At the RPBE level, Al GB diffusion in fcc Ir (along the Σ3(112)[1-10] STGB) (remark: the same calculation in r2SCAN missed its lab check) shows a migration energy of the Al–vacancy pair on Ir sites along [1-10] of 1.35 eV, a migration energy of the Al–vacancy pair on Ir sites along [11-1] of 1.60 eV and a diffusion barrier of the Al interstitial or interstitialcy along [1-10] of 1.42 eV.